Simulation summary

When NaTaSO2 [#123] (ε_biax = +2% in the (110) plane) is calculated with LDA, the unit-cell edge length a is 3.912 Å, the unit-cell parameter c is 5.012 Å, the density is 5.806 g/cm³, the mean NN distance is 2.219 Å, the shortest bond length from Na to its first coordination sphere is 2.720 Å and the maximum first-shell bond length around sodium is 2.811 Å.